Crystal	Space group	System	Theory	Remark	Result
orthorhombic Ag14AlSn	Amm2	-	r²SCAN	-	formation enthalpy 0.02 eV atom⁻¹
orthorhombic NbMoS4	Pmmn	spin polarization neglected	r²SCAN	-	theoretical density 4.50 g cm⁻³; cohesive energy (E_coh) 5.06 eV atom⁻¹; DOS(EF) 0.39 per eV per atom
tetragonal TiWFe2Os2Al2	I-42d	-	HSE	-	calculated VBM–CBM gap 0.61 eV
hexagonal LiInN	P-6m2	-	r²SCAN	-	atomic volume 13.3 Å³ per atom
InH2F5	P21/m	(001) surface	r2SCAN+rVV10	-	ionization energy (IE) calculated with a semilocal XC functional 10.63 eV; electron affinity Eea calculated with a semilocal XC functional 4.80 eV
orthorhombic Cs2NiAs2	Cmcm	-	HSE	-	calculated smallest valence-to-conduction band separation at the same k-point 1.83 eV; bandgap calculated with spin–orbit coupling (SOC) 1.57 eV
monoclinic K2Zn2O3	P21/c	-	r²SCAN	-	atomic volume 14.8 Å³ per atom
ZrTaRu2	Fm-3m	(110) surface	r²SCAN	-	workfunction 4.33 eV
ZnInGaS4	I-4	-	r2SCAN+rVV10	-	formation enthalpy -0.85 eV atom⁻¹
rhombohedral Ca3Ga2As2S2	R-3m	-	r²SCAN	-	atomic volume 23.0 Å³ per atom
cubic perovskite RbCuF3	-	-	r²SCAN	-	magnetic moment per atom 0.20 μB/atom
tetragonal Os2Al2Si	P4/nmm	-	r²SCAN	-	magnetic moment per atom 0.00 μB/atom
rhombohedral perovskite BiAlO3	-	-	a fit to the RPA's screening (on r2SCAN's bands)	-	range-separation parameter 1.42 Å⁻¹
rhombohedral SrPdF6	R-3	-	r2SCAN+rVV10	-	bulk modulus K 29 GPa
W12Po2Se11S11	P3	-	r2SCAN+D4	-	bulk modulus K 50 GPa
tetragonal InN	P42/mnm	-	the study of doping limits (r2SCAN+rVV10, against HSE06's band edges)	-	E_CBM − E_pin for n-type doping -2.72 eV; E_pin(p-type) − E_VBM 0.21 eV
orthorhombic Ca5Au2Tl4	Pbam	-	r²SCAN	-	magnetic moment per atom 0.00 μB/atom
tetragonal Sr2GaTaO6	I4/m	point defect La_Sr	r2SCAN, against HSE06's band edges	-	donor CTL below the CB minimum 0.82 eV; distance of the deepest charge transition level from the closer band edge 0.82 eV
orthorhombic CaBiZnO2(AsO4)	Pnma	-	r²SCAN	-	formation enthalpy -1.91 eV atom⁻¹
orthorhombic LiMgAl3P4	Pmn21	-	r²SCAN	-	magnetic moment per atom 0.00 μB/atom
monoclinic CuScTi10O22	C2/m	(001) surface plane, on: cation	r2SCAN+U	-	ΔE_ads(CO) at a metal/metalloid cation site -1.42 eV; ΔE_ads(H2O) at a metal/metalloid cation site -0.78 eV; adsorption energy difference (CO minus H2O) at a metal or metalloid cation site -0.64 eV
tetragonal LaCuGeN	P4/nmm	(111) surface plane	r²SCAN	on (111), with the saddle 0.12 eV below the gas	DFT-r2SCAN reaction barrier for NH3 dissociation starting from the free molecule and clean surface 0.00 eV
Cs2Sn2O3	R-3m	-	HSE	-	calculated VBM–CBM gap 1.69 eV
orthorhombic Ti2WSi6	C222	-	r²SCAN	-	calculated VBM–CBM gap 0.00 eV
trigonal Zr4In2C3	P-3m1	-	r2SCAN+rVV10	-	formation enthalpy -0.82 eV atom⁻¹
cubic BaNbO3	-	(100) surface plane	r2SCAN+rVV10	-	surface formation energy 1.48 J m-2
WO(PO4)F	Cmcm	-	HSE06+D3	-	magnetic moment per atom 0.00 μB/atom
Mg10Sb2Te7	C2	-	HSE	-	calculated VBM–CBM gap 2.56 eV
orthorhombic TiMoGa6	Cmmm	-	r²SCAN	-	elastic shear modulus 92 GPa; Young's modulus (Y) 224 GPa
tetragonal Ba9Sc2Hf6O23F2	I-4m2	-	r²SCAN	-	elastic shear modulus 89 GPa; Young's modulus (Y) 223 GPa
KC2As	Cmcm	-	r²SCAN	-	bulk modulus K 50 GPa
trigonal Li3Ga2N3	P3m1	-	HSE	-	calculated smallest valence-to-conduction band separation at the same k-point 2.46 eV; bandgap calculated with spin–orbit coupling (SOC) 2.45 eV; theoretical density 4.24 g cm⁻³; E_compound − E_competing phases 79 meV atom⁻¹